formula; case; method; remark; result
oxygen vacancy in 1:2:1 amorphous In-Ga-Zn oxide (In:Ga:Zn cation ratio); 171-atom supercell, sample 8, EF at the CBM, referenced to ½O2; HISS; "a learned potential made the glass; not checked against measurements"; formation energy at the most stable site (charge 0) 2.91 eV
interstitial hydrogen in amorphous indium gallium zinc oxide (In:Ga:Zn = 5:1:6); 162-atom supercell, sample 1, EF at the CBM, referenced to ½H2; HSE06 (relaxed in HSE06); "a learned potential made the glass; not checked against measurements"; "formation energy at the most stable site (charge +1) -1.21 eV; formation energy at the most stable site (charge -1, counting only the hydride at -1) 1.04 eV"
interstitial hydrogen in amorphous indium zinc oxide (In:Zn = 1:5); 150-atom supercell, sample 5, EF at the CBM, referenced to ½H2; DFT-HSE06; "a learned potential made the glass; not checked against measurements; the trap may ionise in a larger cell; includes a lasting rearrangement of the glass"; formation energy at the most stable site (charge -1, as a hydroxyl beside two trapped electrons) 0.49 eV
oxygen vacancy in 1:4:1 amorphous In-Ga-Zn oxide (In:Ga:Zn cation ratio); 174-atom supercell, sample 5, EF at the CBM, referenced to ½O2; DD-PBE0; "a learned potential made the glass; not checked against measurements"; "formation energy at the most stable site (charge +2) 3.59 eV; formation energy at the most stable site (charge 0) 2.10 eV"